First-principles data

The neutral P vacancy (V<sub>P</sub>) (next to 4 Al) in InAl<sub>2</sub>N<sub>2</sub>P (Cm, #8) (36-atom cell) was studied in r2SCAN, where its net spin moment of the cell equals 1 μB and its largest spin moment on one atom equals 0.104 μB. Within r2SCAN, a neutral H interstitial in Ca2NH (Fd-3m) (32-atom cell) (remark: doubtful) is found to have a net spin moment of the cell of 1 μB. Y incorporated on the Hf sublattice (Y<sub>Hf</sub>) in tetragonal SrHfO<sub>3</sub> (1 in 6) was studied in r2SCAN, where its net spin moment of the cell equals 1 μB. Within N12, Se incorporated on the Cl sublattice (Se<sub>Cl</sub>) (site 2 of 2) in Ti<sub>2</sub>HgCl<sub>4</sub> (P-1, #2) (1 in 16) (remark: doubtful: a missing or small moment may come from starting with too little spin, or none) is found to have a net spin moment of the cell of 0.057 μB and a largest spin moment on one atom of 0.038 μB. Within AK13, In incorporated on the Co sublattice (In<sub>Co</sub>) (site 2 of 2) in Co<sub>2</sub>B<sub>2</sub>O<sub>5</sub> (P-1, #2) (1 in 8) is found to have a net spin moment of the cell of 20 μB and a largest spin moment on one atom of 2.741 μB. Within r2SCAN, the neutral Hf vacancy (V<sub>Hf</sub>) in HfFe<sub>4</sub>Pt (F-43m, #216) (24-atom cell) (remark: doubtful) is found to have a net spin moment of the cell of 41.89 μB. Sc incorporated on the W sublattice (Sc<sub>W</sub>) (site 1 of 3) in W<sub>3</sub>MoS<sub>5</sub>Te<sub>3</sub> (P3m1, #156) (1 in 9) was studied in r²SCAN+rVV10 (remark: doubtful: the moment doesn't fit the electron count, so bands are partly filled on this k-mesh), where its net spin moment of the cell equals 1.847 μB and its largest spin moment on one atom equals 0.317 μB. Within HSE06, As substituting for Te in KAuTe (P63/mmc) (1 in 8) (remark: doubtful) is found to have a net spin moment of the cell of 0.000 μB and a largest spin moment on one atom of 0.000 μB. Within r²SCAN+rVV10, the neutral O vacancy (V<sub>O</sub>) (site 2 of 3) in Rb<sub>4</sub>K<sub>2</sub>Fe<sub>2</sub>O<sub>5</sub> (Cm, #8) (26-atom cell) is found to have a net spin moment of the cell of 2 μB and a largest spin moment on one atom of 3.247 μB. Within HSE06, Cd incorporated on the Pd sublattice (Cd<sub>Pd</sub>) (site 1 of 4) in CrPd<sub>9</sub>Ag<sub>2</sub> (P4/mmm, #123) (1 in 18) (remark: not the ground state; doubtful) is found to have a net spin moment of the cell of 4.819 μB. Na substituting for Sn in Ruddlesden-Popper Ba2SnO4 (I4/mmm) (1 in 5) was studied in PBEsol, where its net spin moment of the cell equals 3 μB. Within WC, Lu incorporated on the Sr sublattice (Lu<sub>Sr</sub>) in SrWO<sub>4</sub> (C2/c, #15) (1 in 4) (remark: doubtful: the moment doesn't fit the electron count, so bands are partly filled on this k-mesh) is found to have a net spin moment of the cell of 0.877 μB and a largest spin moment on one atom of 0.491 μB. Ca incorporated on the K sublattice (Ca<sub>K</sub>) in Rb<sub>2</sub>KNbO<sub>4</sub> (I-42m, #121) (1 in 4) was studied in sX-LDA (remark: doubtful), where its net spin moment of the cell equals 0.428 μB and its largest spin moment on one atom equals 0.036 μB. Within r2SCAN, the neutral F vacancy (V<sub>F</sub>) in BiCrF<sub>6</sub> (R-3, #148) (32-atom cell) is found to have a net spin moment of the cell of 13 μB and a largest spin moment on one atom of 3.605 μB. Within rVV10, Co substituting for B in h-BN (P63/mmc) (1 in 24) is found to have a net spin moment of the cell of 2 μB and a largest spin moment on one atom of 1.406 μB. Within HSE12s, a neutral H interstitial in V3NiO8 (C2) (24-atom cell) is found to have a net spin moment of the cell of 7 μB and a largest spin moment on one atom of 1.754 μB. Neutral Pb on the Pd site (Pb<sub>Pd</sub>) in TiPdPb (F-43m, #216) (24-atom cell) was studied in LAK (remark: doubtful: the moment doesn't fit the electron count, so bands are partly filled on this k-mesh), where its net spin moment of the cell equals 0.690 μB and its largest spin moment on one atom equals 0.147 μB. Within r²SCAN+D3(BJ), Rh incorporated on the Zn sublattice (Rh<sub>Zn</sub>) in monoclinic ZnMoO<sub>4</sub> (1 in 4) is found to have a net spin moment of the cell of 1 μB and a largest spin moment on one atom of 0.313 μB. Within PBEsol, Cl incorporated on the Se sublattice (Cl<sub>Se</sub>) in Sn<sub>3</sub>SeTe<sub>2</sub> (P-3m1, #164) (1 in 4) (remark: doubtful) is found to have a net spin moment of the cell of 0.377 μB and a largest spin moment on one atom of 0.016 μB. Within r²SCAN+rVV10, P incorporated on the S sublattice (P<sub>S</sub>) (site 5 of 8) in TiSnPt<sub>2</sub>S<sub>8</sub> (P3m1, #156) (1 in 32) (remark: doubtful) is found to have a net spin moment of the cell of 0.125 μB and a largest spin moment on one atom of 0.023 μB. Within r2SCAN, Ni substituting for Co in AuCoO2 (P63/mmc) (1 in 8) is found to have a net spin moment of the cell of 1 μB and a largest spin moment on one atom of 1.331 μB. Na incorporated on the Ni sublattice (Na<sub>Ni</sub>) in gamma-Ni<sub>2</sub>SiO<sub>4</sub> (1 in 16) was studied in PBEsol (remark: doubtful: the moment doesn't fit the electron count, so bands are partly filled on this k-mesh), where its net spin moment of the cell equals 30.23 μB and its largest spin moment on one atom equals 1.590 μB. Bi incorporated on the Si sublattice (Bi<sub>Si</sub>) (site 2 of 7) in 21R-SiC (R3m, #160) (14.3% Bi) was studied in r2SCAN, where its net spin moment of the cell equals 1 μB and its largest spin moment on one atom equals 0.487 μB. Within PBEsol, Co incorporated on the In sublattice (Co<sub>In</sub>) in In<sub>6</sub>Ga<sub>2</sub>PtO<sub>8</sub> (Fm-3m, #225) (1 in 12) is found to have a net spin moment of the cell of 3.998 μB and a largest spin moment on one atom of 2.633 μB.